Simulation summary

Within HSEsol, the (010) surface of Rb<sub>2</sub>AgTaS<sub>4</sub> (rubidium silver tantalum sulfide) (space group Fddd, no. 70) (6.8 Å thick) (remark: doubtful: it includes the strain energy of another functional's geometry) is found to have a surface energy of 0.16 J/m^2.
The (11-20) surface of RbMgCrBr<sub>6</sub> (rubidium magnesium chromium bromide) (space group P312, no. 149) (6.6 Å thick) was studied in PET-OMat-S (machine-learned potential), where its surface energy equals 0.13 J/m^2.
The (101) surface of YB2C2 (space group I4/mcm) (10.6 Å film) was studied in PBEsol, where its surface energy equals 1.86 J/m^2.
Within r²SCAN, the (001) surface of Rh<sub>5</sub>Ni<sub>4</sub> intermetallic (space group I4/mmm, no. 139) (7.3 Å thick) (remark: doubtful) is found to have a surface energy of 2.46 J/m^2.
wolframite-type gallium tantalate(010) (space group P2/c, no. 13) (16.7 Å thick) was studied in PBEsol, where its surface energy equals 1.39 J/m^2.
The (110) surface of YSc<sub>4</sub> intermetallic (space group I4/mmm, no. 139) (4.7 Å thick) was studied in PBEsol, where its surface energy equals 1.14 J/m^2.
Within N12, the (010) surface of Y<sub>6</sub>Rh<sub>5</sub>Cu intermetallic (space group Cmmm, no. 65) (21.5 Å thick) (remark: doubtful: it includes the strain energy of another functional's geometry) is found to have a surface energy of 1.40 J/m^2.
Within PBEsol, the (110) surface of CaZn intermetallic (space group Pm-3m, no. 221) (10.2 Å thick) is found to have a surface energy of 0.73 J/m^2.
The (001) surface of YCu<sub>3</sub>P<sub>2</sub> (yttrium copper phosphide) (space group C2/m, no. 12) (19.0 Å thick) was studied in PBEsol, where its surface energy equals 1.10 J/m^2.
The (110) surface of FePd<sub>2</sub>Zn intermetallic (space group P4/mmm, no. 123) (7.8 Å thick) was studied in SevenNet-l3i5 (machine-learned potential), where its surface energy equals 1.42 J/m^2.
Within r2SCAN+SOC, the (11-20) surface of Hf4InC2Sb (space group P-6m2) (8.3 Å film) (remark: doubtful: it includes the strain energy of another functional's geometry) is found to have a surface energy of 1.99 J/m^2.
Within LDA, the (101) surface of Y<sub>5</sub>PtAu<sub>4</sub> intermetallic (space group P4/mmm, no. 123) (10.4 Å thick) (remark: doubtful: it includes the strain energy of another functional's geometry) is found to have a surface energy of 1.72 J/m^2.
Within LDA, cadmium diarsenide(001) (space group P4<sub>1</sub>2<sub>1</sub>2, no. 92) (20.6 Å thick) (remark: doubtful: it includes the strain energy of another functional's geometry) is found to have a surface energy of 0.40 J/m^2.
Within MACE-MPA-0 (machine-learned potential), the (010) surface of MnBiS2Cl (space group Pnma) (3.8 Å film) (remark: not the ground state) is found to have a surface energy of 0.20 J/m^2.
The (110) surface of VAu3 (space group P4/nmm) (8.8 Å film) was studied in r²SCAN (remark: doubtful: the cell isn't fully relaxed), where its surface energy equals 1.10 J/m^2.
The (010) surface of SrO2 (space group Immm) (10.9 Å film) was studied in HSE06, where its surface energy equals 0.81 J/m^2.
The (11-20) surface of RuRhCoAl<sub>3</sub> intermetallic (space group P3m1, no. 156) (4.1 Å thick) was studied in r2SCAN+rVV10 (remark: doubtful: it includes the strain energy of another functional's geometry), where its surface energy equals 2.59 J/m^2.
Within PBEsol, the (101) surface of Sr3Mg2 (space group P4/mmm) (12.3 Å film) is found to have a surface energy of 0.55 J/m^2.
Within MS-B86bl, the (010) surface of Mg2Au3Cu (space group Cmmm) (6.7 Å film) (remark: doubtful: it includes the strain energy of another functional's geometry) is found to have a surface energy of 0.93 J/m^2.
The (100) surface of Ti<sub>4</sub>MoC<sub>4</sub> (titanium molybdenum carbide) (space group I4/m, no. 87) (6.8 Å thick) was studied in HSE06 (remark: doubtful: it includes the strain energy of another functional's geometry), where its surface energy equals 2.70 J/m^2.
Within r2SCAN+SOC, the (100) surface of MgMo<sub>2</sub>Si<sub>2</sub> (magnesium molybdenum silicide) (space group P4/mbm, no. 127) (9.9 Å thick) is found to have a surface energy of 2.61 J/m^2.
The (010) surface of HfNb2Sn (space group P21/m) (7.2 Å film) was studied in PBEsol, where its surface energy equals 2.17 J/m^2.
The (110) surface of BeCdO<sub>2</sub> (beryllium cadmium oxide) (space group I-42d, no. 122) (9.8 Å thick) was studied in HSE06, where its surface energy equals 0.90 J/m^2.
VW<sub>2</sub>GeSi<sub>5</sub>(100) (space group Fmm2, no. 42) (9.0 Å thick) was studied in LDA (remark: doubtful: it includes the strain energy of another functional's geometry), where its surface energy equals 2.47 J/m^2.
The (10-11) surface of RuNi<sub>2</sub>Cu<sub>2</sub> intermetallic (space group R-3m, no. 166) (8.8 Å thick) was studied in PBEsol, where its surface energy equals 2.48 J/m^2.
SrSiV<sub>2</sub>O<sub>8</sub>(11-20) (space group P-3, no. 147) (7.9 Å thick) was studied in HISS (remark: doubtful: it includes the strain energy of another functional's geometry), where its surface energy equals 2.89 J/m^2.
The (001) surface of Pd<sub>8</sub>AuIn<sub>2</sub> intermetallic (space group Immm, no. 71) (18.0 Å thick) was studied in HISS (remark: doubtful: it includes the strain energy of another functional's geometry), where its surface energy equals 1.47 J/m^2.
Within HSE06, the (010) surface of Ag5In2Sn2 (space group P-1) (5.1 Å film) (remark: doubtful: it includes the strain energy of another functional's geometry) is found to have a surface energy of 0.51 J/m^2.
Within HSE06, the (100) surface of YAu<sub>2</sub>Al<sub>2</sub> intermetallic (space group I4/mmm, no. 139) (6.1 Å thick) (remark: doubtful: it includes the strain energy of another functional's geometry) is found to have a surface energy of 1.42 J/m^2.
Within SevenNet-l3i5 (machine-learned potential), the (001) surface of ZrCo4Ge6 (space group I-42m) (12.8 Å film) is found to have a surface energy of 0.95 J/m^2.
Within HSE12, the (010) surface of TiCo<sub>6</sub>Al<sub>5</sub> intermetallic (space group Cmmm, no. 65) (6.0 Å thick) (remark: doubtful: it includes the strain energy of another functional's geometry) is found to have a surface energy of 2.34 J/m^2.
Cu<sub>2</sub>BSe<sub>3</sub>(100) (space group Cmc2<sub>1</sub>, no. 36) (5.5 Å thick) was studied in r²SCAN, where its surface energy equals 0.40 J/m^2.